Calculated properties

With rev-vdW-DF2, we obtain for Cu(P(CH3)3)(acac) adsorbed on Cu(111) (acac: acetylacetonate) a longest C-P bond length within the adsorbate of 1.84 Å. With HSE06, we obtain for an oxygen divacancy in monoclinic zirconium oxide (P21/c, No. 14) (charge +1, spin 1/2, on the O site with 4 Zr at a mean 2.21 Å and the O site with 3 Zr at a mean 2.09 Å, about C1 symmetry, nucleus: Zr with 7 O at 2.06 to 2.27 Å, 3.41 Å from the atom with the most spin) a net spin on the atom (in its Voronoi cell) of 0.005 electrons, a net s spin on the atom (in its PAW sphere) of 0.001 electrons and a net d spin on the atom (in its PAW sphere) of 0.003 electrons. Calculations on Sb-for-Si substitution at the Σ5 (310)[001] STGB of fluorite CoSi2 (Si-site substitution at the site of greatest compression, GB area per solute 0.89 nm²) with r²SCAN (remark: not checked against measurements) yield a segregation energy from a substitutional site in bulk CoSi2 (negative if bound) of 0.22 eV. Calculations on the aqueous cleavage of the Si-O bond of Si(OH)2-O in the ring Si(OH)2O(Si(OH)2O)3 (a cluster model of SiO2) by HF with H3O⁺ (3 additional explicit water molecules, 1 M preassociated etchant, associative pathway) with PBE0-D3(BJ)/SMD//B3LYP-D4 (remark: this method missed its lab check; the change with temperature is unreliable) yield a log10 of the Eyring rate per bond in s⁻¹ (80 °C, 1 mol/L of preassociated etchant) of 4.3. Calculations on silicon on the carbon site in 3C-carborundum (most stable configuration of each charge state) with r²SCAN (remark: not checked against measurements) yield a relaxation volume (charge +1, Fermi level at the valence band top) of 15.0 Å³, a relaxation volume (charge +1, Fermi level at the conduction band bottom) of 14.5 Å³, a slope of the formation energy with tensile biaxial strain in the (001) plane (charge +1, Fermi level at the valence band top) of -287 meV/%, a slope of the formation energy with tensile strain under uniaxial stress along [110] (charge +1, Fermi level at the valence band top, minimum over orientations) of -179 meV/% and a slope of the formation energy with tensile strain under uniaxial stress along [110] (charge +1, Fermi level at the valence band top, maximum over orientations) of -125 meV/%. Calculations on the reaction Al(CH3CH(CH2)CH3)3Cl* + ScCp2* → Sc(CH3CH(CH2)CH3)Cp2* + Al(CH3CH(CH2)CH3)2Cl* on Al/Sc-terminated Al3Sc(111) with r2SCAN+rVV10//rev-vdW-DF2 (remark: this method puts whole depositions too far uphill; a pose with a barely broken bond is lower) yield a reaction energy (each species adsorbed separately) of -0.18 eV. With rev-vdW-DF2//r2SCAN+rVV10, we obtain for the reaction SiH3CH3(g) → SiH2CH3* + H* (dissociative adsorption) at the two atoms of one dimer (bare Ge and bare Ge) on adsorbate-free Si0.75Ge0.25(001)-(2×1) with its in-plane lattice constrained to that of Si (−1.0%) (2.36 nm² surface cell) (remark: not checked against measurements; one random arrangement of the alloy) an adsorption energy before reaction (negative if bound) of -0.48 eV and a reaction energy (from the separated reactants to the product) of -1.35 eV. Calculations on the isolated neutral Lu–Au diatomic system (lowest state found, head-on (180° c.m. scattering), c.m. energies) with scalar-relativistic r2SCAN (remark: not checked against measurements) yield a distance of closest approach (at 1000 eV) of 0.764 Å and a distance of closest approach (at 3000 eV) of 0.581 Å. With r2SCAN molecular dynamics, we obtain for the recoil ejection of F from the surface of initially bare α-quartz SiO2(0001), closed by siloxane bridges, then modified (added HF: 0.7 per nm²) (outermost F coordinated to 1 Si of the surface, one run after a 8.162 eV kick straight out along the normal, lateral cell area 1.44 nm², 0 K) a gain in potential energy (at 6.22 fs) of 2.12 eV, a gain in potential energy (at 13.91 fs) of 4.35 eV, a gain in potential energy (at 22.9 fs) of 5.78 eV, a gain in potential energy (at 34.9 fs) of 6.47 eV and a gain in potential energy (at 51.4 fs) of 6.93 eV. Calculations on Al migration by the vacancy mechanism in Mo2C (Pbcn) (on Mo's site, paired with a vacancy of Mo, axes a < c < b) with PBEsol on r2SCAN geometries (remark: the same calculation in r2SCAN missed its lab check) yield an activation energy of diffusion at a fixed vacancy concentration of 2.64 eV. Calculations on a substitutional C impurity at a lattice site 4.6 Å beneath the (110) surface of Ta (relaxed C position: off-site) with r2SCAN+rVV10 on rescaled rev-vdW-DF2 geometries (remark: the same calculation in rev-vdW-DF2 missed its lab check on pure metals) yield a substitution energy (C taken from gaseous CH4 minus 2 H2, Ta returned to solid Ta) of 3.13 eV. With r²SCAN, we obtain for Zn-doped wurtzite BeO with Zn on 33.3% of cation sites (fully relaxed, single Be32Zn16O48 SQS) (remark: not checked against measurements) a longitudinal sound speed along c at open circuit of 8.96 km/s. Calculations on gaseous Si(OH)3⁺ (singlet, cation of: trihydroxosilicon) with ωB97X-D3(BJ) yield a Hirshfeld charge on the Si atom of 0.92 e and a Hirshfeld charge on each hydroxo ligand of 0.03 e. Calculations on a surface Si atom (bonded to 3 Si, and to C of the adsorbate; 1.4 Å below the adsorbate-free surface's top heavy atom) beside reacted AlMe2Cl (split into CH3AlClF (with F from the slab, on F) and CH3 (on Si)) on Si(100)-(2×1), with one F on each dimer atom (coverage 0.85 per nm²) with PBEsol ΔSCF on r2SCAN+rVV10 geometries (remark: its lab check passed, but had no case like this; other products may be lower) yield a core-level Si 2p3/2 binding energy (from the vacuum level of the adsorbate-free surface, calibrated to one measured line) of 105.75 eV and a core-level Si 2p3/2 binding-energy shift (relative to the substrate's own line) of 0.11 eV. Calculations on a random distribution of interstitial oxygen in titanium monoaluminide (TiAl) (P4/mmm, No. 123) (concentration of 11.8 per 100 host sites) with PBEsol yield a density of states at the Fermi level of 0.71 states/(eV atom). Calculations on the reaction Nb(cyclo[CCHCHCHCH])(Cp)* → Nb(Cp)* + cyclo[CCHCHCHCH]* on Si-terminated NbSi2(10-12) with harmonic transition-state theory on r2SCAN+rVV10//rev-vdW-DF2 (remark: the same calculation in rev-vdW-DF2 missed its lab check on barriers; the surface itself rearranges; the barrier may be far too high, as the path may not begin at the reactant's lowest pose) yield a log10 of the backward rate constant in s⁻¹ (300 °C, per site at unit coverages) of -1.7.